With hybrid DFT (HSE06), we obtain for triclinic Cu₂Br₁₃ (space group No. 2) a calculated least direct gap of 0.50 eV.
With DFT (r2SCAN), we obtain for Sc2RhAl (space group F-43m) an electrons per atom (filled shells, Sc 3d) of 1.9, a band centre from the valence band top (filled shells, Sc 3d) of -2.05 eV, an electrons per atom (filled shells, Rh 4d) of 8.3, a band centre from the valence band top (filled shells, Rh 4d) of -2.74 eV, an electrons per atom (filled shells, Al 3p) of 2.6 and a band centre from the valence band top (filled shells, Al 3p) of -2.57 eV.
With DFT (r2SCAN), we obtain for rhombohedral Sr₂YbPaO₆ (space group No. 166) an energy above hull of 102 meV/atom, a cohesive energy of 6.32 eV/atom, a density of 6.88 g/cm³ and a formation energy with spin-orbit coupling of -3.443 eV/atom.
With r2SCAN with spin–orbit coupling, we obtain for monoclinic C₁₂H₁₈O₅ (space group No. 7) a valence spin splitting of 0.00 meV and a conduction spin splitting of 0.00 meV.
With DFT (r2SCAN), we obtain for hexagonal Pd₃Au₃Zn₂ (space group No. 189) a states at the Fermi level per eV per atom of its element (Pd 4d) of 0.18, a states at the Fermi level per eV per atom of its element (Au 5d) of 0.091 and a states at the Fermi level per eV per atom of its element (Zn 3d) of 0.005.
With r2SCAN+U, we obtain for Ra2CmMoO6 (space group I4/mmm) an electron density of states mass of 1.8 m_e, an effective density of conduction states at 300 K of 5.9e+19 per cm³, a distance to the next conduction band of its spin of 0.00 eV, a hole mass of 1.9 m_e, a hole density of states mass of 3.1 m_e and an effective density of valence states at 300 K of 1.4e+20 per cm³.
Calculations on monoclinic AgP₃O₈ (space group No. 12) with DFT (r2SCAN) yield a nearest neighbours (P–O) of 1.47 Å and a nearest neighbours (Ag–O) of 2.21 Å.
Calculations on rhombohedral Mg₄Ag₃Bi (space group No. 166) with DFT (r2SCAN) yield a volume of 20.6 Å³ per atom.
Calculations on monoclinic Pd₂Al₅ (space group No. 15) with DFT (r2SCAN) yield a permittivity at 633 nm (ε1) of 1.0 and a permittivity at 633 nm (ε2) of 27.
Calculations on recoil-free γ-ray resonance absorption by neptunium-237 in rhombohedral Pa₄NpO₁₀ (space group No. 166) with DFT (r2SCAN) yield an isomer shift against NpAl2 (Np) of 25 mm/s.
Calculations on hexagonal Zr₃Nb₂Ga₃ (space group No. 193) with DFT (r2SCAN) yield a states at the Fermi level per eV per atom of its element (Zr 4d) of 0.44, a states at the Fermi level per eV per atom of its element (Nb 4d) of 0.65, a states at the Fermi level per eV per atom of its element (Ga 4s) of 0.012 and a states at the Fermi level per eV per atom of its element (Ga 4p) of 0.27.
Calculations on monoclinic CsFe₂AuBr₈ (space group No. 12) with r2SCAN+U+rVV10 yield a nearest neighbours (Fe–Br) of 2.33 Å, a nearest neighbours (Au–Br) of 2.46 Å and a nearest neighbours (Cs–Br) of 3.60 Å.